Calculated properties

Ag2Au7Cu (Pm); PBEsol (remark: doubtful: the cell and its end members may not have kept one structure); formation energy referenced to the P2/m phases of Ag9Cu and Au9Cu -36.02 meV per atom